DFT results

Calculations on Ta2Mo (P4/mmm) with HSE yield a density of electronic states g(E) within roughly 0.4 eV on either side of the Fermi level of 0.775 states/eV per atom.